DFT results

DD-PBE0 on HSE06 geometries run on monoclinic ZrO2 [P21/c], substitutional rhodium on the zirconium site, charge -2, spin 1/2, about C1 symmetry, nucleus: Zr with 7 O at 1.98 to 2.27 Å, 3.26 Å from the atom with the most spin (remark: not checked against measurements; this charge is never the stable one) finished: quadrupolar coupling constant of ⁹¹Zr = -35.4 MHz